Simulation summary

crystal & symmetry & system & theory & remark & result \\
\hline
NaBiSe2 & P3m1, No. 156 & - & GGA-PBE & - & harmonic average of the effective mass of holes over crystal directions 0.304 m_e; highest Gamma-point phonon wavenumber of the calculated cell 196.3 1/cm \\
BeBrCl & Pbam, No. 55 & 1/1 superlattice & PBE+D3(BJ) & - & harmonic average of the effective mass of holes over crystal directions 2.072 m_e \\
Zn4S2TeSe & P-4m2, No. 115 & 3/3 superlattice & GGA-PBEsol & - & harmonic average of the effective mass of holes over crystal directions 0.337 m_e \\
InGa2AlAs2P2 & Pm, No. 6 & 2/2 superlattice & GGA-PBE & - & harmonic average of the effective mass of holes over crystal directions 0.171 m_e \\
AlGaPAs & Pmm2, No. 25 & 3/3 superlattice & DFT-LDA & - & harmonic average of the effective mass of holes over crystal directions 0.221 m_e \\
HfZrO4 (hafnium zirconate) & P-4m2, No. 115 & - & GGA-PBE & doubtful & harmonic average of the effective mass of holes over crystal directions 1.220 m_e \\
BaSrZn2N2F2 & P4mm, No. 99 & 1/1 superlattice & GGA-PBE & - & harmonic average of the effective mass of holes over crystal directions 0.774 m_e \\
PbTiO3 (lead(II) titanate) & Amm2, No. 38 & - & GLLB-SC & - & harmonic average of the effective mass of holes over crystal directions 0.582 m_e \\